{"formula": "gas-phase reaction Ni(CO)3(thf) → Ni(CO)2(thf) + CO", "case": "thf: tetrahydrofuran", "xc": "a collision-limit estimate on ωB97M-V//PBE0-D3(BJ)", "remark": "not checked against measurements", "log10 of an upper bound on the high-pressure rate constant in s⁻¹ (200 °C)": 7.5, "log10 of an upper bound on the high-pressure rate constant in s⁻¹ (300 °C)": 9.3, "log10 of an upper bound on the high-pressure rate constant in s⁻¹ (400 °C)": 10.6}
{"formula": "gas-phase reaction P(CF3)3 → P(CF3)2 + CF3", "xc": "a collision-limit estimate on PBE0-D3(BJ)", "remark": "not checked against measurements", "log10 of an upper bound on the high-pressure rate constant in s⁻¹ (200 °C)": -9.5, "log10 of an upper bound on the high-pressure rate constant in s⁻¹ (300 °C)": -4.3, "log10 of an upper bound on the high-pressure rate constant in s⁻¹ (400 °C)": -0.7}
{"formula": "gas-phase reaction MoCl5(SH) → MoCl5 + SH", "xc": "a collision-limit estimate on ωB97M-V//PBE0-D3(BJ)", "remark": "not checked against measurements; unsure, as CCSD(T) disagrees", "log10 of an upper bound on the high-pressure rate constant in s⁻¹ (200 °C)": 12.8}
{"formula": "gas-phase reaction V(OH)4 → V(OH)3 + OH", "xc": "a collision-limit estimate on r2SCAN-D4//PBE0-D3(BJ)", "remark": "not checked against measurements", "log10 of an upper bound on the high-pressure rate constant in s⁻¹ (200 °C)": -25.8, "log10 of an upper bound on the high-pressure rate constant in s⁻¹ (300 °C)": -18.0, "log10 of an upper bound on the high-pressure rate constant in s⁻¹ (400 °C)": -12.5}
{"formula": "the gas-phase reaction Ge(NMe2)2 → Ge(NMe2) + NMe2", "xc": "a collision-limit estimate on ωB97M-V//PBE0-D3(BJ)", "remark": "not checked against measurements", "log10 of an upper bound on the high-pressure rate constant in s⁻¹ (200 °C)": -11.5, "log10 of an upper bound on the high-pressure rate constant in s⁻¹ (300 °C)": -6.1, "log10 of an upper bound on the high-pressure rate constant in s⁻¹ (400 °C)": -2.3}
{"formula": "gas-phase reaction CuCp(py) → CuCp + pyridine", "case": "py: pyridine", "xc": "a collision-limit estimate on ωB97M-V//PBE0-D3(BJ)", "remark": "not checked against measurements; unsure, as CCSD(T) disagrees", "log10 of an upper bound on the high-pressure rate constant in s⁻¹ (200 °C)": 0.4, "log10 of an upper bound on the high-pressure rate constant in s⁻¹ (300 °C)": 3.3, "log10 of an upper bound on the high-pressure rate constant in s⁻¹ (400 °C)": 5.3}
{"formula": "gas-phase reaction Pd(allyl)(hfac) → Pd(allyl) + hfac", "case": "hfac: hexafluoroacetylacetonato", "xc": "a collision-limit estimate on ωB97M(2)//PBE0-D3(BJ)", "remark": "not checked against measurements", "log10 of an upper bound on the high-pressure rate constant in s⁻¹ (200 °C)": -26.7, "log10 of an upper bound on the high-pressure rate constant in s⁻¹ (300 °C)": -18.3, "log10 of an upper bound on the high-pressure rate constant in s⁻¹ (400 °C)": -12.3}
{"formula": "gas-phase reaction WO(OMe)4 → WO(OMe)3 + OMe", "xc": "a collision-limit estimate on ωB97M-V//PBE0-D3(BJ)", "remark": "not checked against measurements", "log10 of an upper bound on the high-pressure rate constant in s⁻¹ (200 °C)": -19.3, "log10 of an upper bound on the high-pressure rate constant in s⁻¹ (300 °C)": -12.5, "log10 of an upper bound on the high-pressure rate constant in s⁻¹ (400 °C)": -7.8}
{"formula": "gas-phase reaction Ti(MeCp)(NEt2)3 → Ti(MeCp)(NEt2)2 + NEt2", "xc": "a collision-limit estimate on r2SCAN-D4//PBE0-D3(BJ)", "remark": "not checked against measurements", "log10 of an upper bound on the high-pressure rate constant in s⁻¹ (200 °C)": -6.4, "log10 of an upper bound on the high-pressure rate constant in s⁻¹ (300 °C)": -1.6, "log10 of an upper bound on the high-pressure rate constant in s⁻¹ (400 °C)": 1.8}
{"formula": "gas-phase reaction Ta(NEt)(OH)3 → Ta(NEt)(OH)2 + OH", "xc": "a collision-limit estimate on CCSD(T)//PBE0-D3(BJ)", "remark": "not checked against measurements", "log10 of an upper bound on the high-pressure rate constant in s⁻¹ (200 °C)": -38.8, "log10 of an upper bound on the high-pressure rate constant in s⁻¹ (300 °C)": -28.8, "log10 of an upper bound on the high-pressure rate constant in s⁻¹ (400 °C)": -21.8}
{"formula": "the gas-phase reaction Ti(NMe2)3(NEt2) → Ti(NMe2)3 + NEt2", "xc": "a collision-limit estimate on ωB97M(2)//PBE0-D3(BJ)", "remark": "not checked against measurements", "log10 of an upper bound on the high-pressure rate constant in s⁻¹ (200 °C)": -17.7, "log10 of an upper bound on the high-pressure rate constant in s⁻¹ (300 °C)": -11.2, "log10 of an upper bound on the high-pressure rate constant in s⁻¹ (400 °C)": -6.6}
{"formula": "the gas-phase reaction [ScPh3]2 → 2 ScPh3", "xc": "a collision-limit estimate on r2SCAN-D4//PBE0-D3(BJ)", "remark": "not checked against measurements", "log10 of an upper bound on the high-pressure rate constant in s⁻¹ (200 °C)": -7.9, "log10 of an upper bound on the high-pressure rate constant in s⁻¹ (300 °C)": -2.9, "log10 of an upper bound on the high-pressure rate constant in s⁻¹ (400 °C)": 0.6}
{"formula": "the gas-phase reaction ReBr6 → ReBr5 + Br", "xc": "a collision-limit estimate on CCSD(T)//PBE0-D3(BJ)", "remark": "not checked against measurements; spin-orbit coupling is treated only roughly; the program warned about an electronic state; at the collision or kT/h limit", "log10 of an upper bound on the high-pressure rate constant in s⁻¹ (400 °C)": 13.1}
{"formula": "gas-phase reaction SnH2Me2 → SnH2Me + Me", "xc": "a collision-limit estimate on ωB97M(2)//PBE0-D3(BJ)", "remark": "not checked against measurements", "log10 of an upper bound on the high-pressure rate constant in s⁻¹ (200 °C)": -14.2, "log10 of an upper bound on the high-pressure rate constant in s⁻¹ (300 °C)": -8.5, "log10 of an upper bound on the high-pressure rate constant in s⁻¹ (400 °C)": -4.5}
{"formula": "the gas-phase reaction SiCpH3 → SiH3 + Cp", "xc": "a collision-limit estimate on ωB97M-V//PBE0-D3(BJ)", "remark": "not checked against measurements", "log10 of an upper bound on the high-pressure rate constant in s⁻¹ (200 °C)": -14.1, "log10 of an upper bound on the high-pressure rate constant in s⁻¹ (300 °C)": -8.4, "log10 of an upper bound on the high-pressure rate constant in s⁻¹ (400 °C)": -4.4}
{"formula": "gas-phase reaction Si(OMe)4 → Si(OMe)3 + OMe", "xc": "a collision-limit estimate on ωB97M(2)//PBE0-D3(BJ)", "remark": "not checked against measurements", "log10 of an upper bound on the high-pressure rate constant in s⁻¹ (200 °C)": -37.7, "log10 of an upper bound on the high-pressure rate constant in s⁻¹ (300 °C)": -27.7, "log10 of an upper bound on the high-pressure rate constant in s⁻¹ (400 °C)": -20.6}